## Ge2SSe, sheet, -2.4% biaxial strain in its plane
revTPSS results
IP: 4.40 eV

## monoclinic WMo2VTe8 [Pm, #6], -0.5% biaxial strain parallel to (001)
PBE+D3(BJ) results
volume per atom: 23.7 Å^3/atom

## VSe2, 2D sheet, uniaxial ε = +3% along the shortest lattice translation
DFT-PBEsol results
magnetization M: 0.24 μ_B/atom

## tetragonal Sn2NbTiO6 [I4mm, #107]
SevenNet-0 (machine-learned potential) results
remark: doubtful: it relaxed to a cell whose proportions differ from the given one's by over 8%
second-order elastic constant C44: 29.84 GPa
ν_VRH: 0.262
speed of sound (longitudinal, polycrystalline): 3.952 km s⁻¹
speed of sound (shear waves, polycrystal): 2.244 km s⁻¹
Debye temperature from elastic wave velocities: 305.6 K

## tetragonal MgCl2 [P4_2/mnm, #136]
DFT-PBE results
average electron effective mass: 0.37 m_0

## tetragonal Sr2TiTaO6 [P4/mmm, #123], +3% [100] uniaxial strain, lateral dimensions fixed
DFT-PBE results
average nearest-neighbor distance: 2.160 Å
shortest Sr nearest-neighbour distance: 2.726 Å
longest Sr–X distance (X = first-shell neighbor): 2.997 Å

## ZrCl4 [P2/c]
DFT (LDA) results
calculated band-gap energy: 3.45 eV

## fcc Ga
PET-MAD-S 1.6 (machine-learned potential) results
bulk modulus K: 47 GPa
measured: Ga (α, Cmce): bulk modulus = 56.9 GPa

## trigonal CdMnTe2 [P-3m1, #164]
DFT-PBEsol results
formation energy per atom: -0.08 eV atom⁻¹

## rhombohedral ordered W0.5Mo0.5 [R-3m, #166], at p = 9 GPa
r²SCAN+SOC results
remark: doubtful: the k-mesh, or the interpolation on it, may be too coarse
density of electronic states g(E) within roughly 0.2 eV on either side of the Fermi level: 0.693 states/eV per atom
mean carrier speed at the Fermi energy: 6.822 10⁵ m/s

## trigonal NbMoN2 [P-3m1, #164]
DFT-PBEsol results
remark: without LO-TO splitting
maximum zone-center phonon frequency (no LO-TO splitting): 612 cm^-1

## rhombohedral ordered AlTe0.5Se0.5 [R3m, #160]
PBE+D3(BJ) results
min. optical phonon freq. at Γ (imag. as negative): 54.23 cm^-1

## cubic ordered Si0.5Sn0.5 [F-43m, #216]
DFT-PBEsol results
G_Hill: 38.29 GPa
aggregate Young's modulus Y (VRH): 95.11 GPa
ΔE (vs. P3m1 phase): 20.22 meV per atom
ν_VRH: 0.242
calculated Vickers hardness (empirical relation): 5.782 GPa

## orthorhombic InB3N4 [Imm2, #44]
PBE+D3(BJ) results
volume per atom: 11.4 Å^3/atom

## LiHgC12 [P6/mmm]
SevenNet-0 (machine-learned potential) results
formation energy per atom: -0.10 eV atom⁻¹

## BaZnF4 [Cmc21]
rev-vdW-DF2 results
calculated band-gap energy: 4.64 eV